DFT results

When the F-Sc pair (FC–ScSi) in 4H-silicon carbide (4H polytype, charge +1, spin 1/2, on the hexagonal site of C and the quasi-cubic site of Si, about Cs symmetry, nucleus: C with 4 Si at 1.86 to 1.90 Å, 1.86 Å from the atom with the most spin, mean of 2 alike) is calculated with HSE06 hybrid DFT, the ¹³C isotropic hyperfine parameter a_iso is 6.33 MHz, the b(¹³C) (where A∥ = a + 2b) is 3.80 MHz, the N↑ − N↓ in the atom's Voronoi cell is 0.036 electrons, the l = 0 projected spin population in the atom's PAW sphere is 0.001 electrons and the p-orbital spin population in the atom's PAW sphere is 0.014 electrons.

When a Zn substitutional (ZnC) in diamond (carbon) (charge 0, spin 1, about C2v symmetry, nucleus: C with 3 C at 1.49 to 1.50 Å and 1 Zn at 1.84 Å, with the most spin, mean of 2 alike) is calculated with r2SCAN on HSE06 geometries (remark: in a test radical the isotropic part was over 25% off the all-electron value), the ¹³C isotropic hyperfine parameter a_iso is 42.7 MHz and the b(¹³C) (where A∥ = a + 2b) is 24.7 MHz.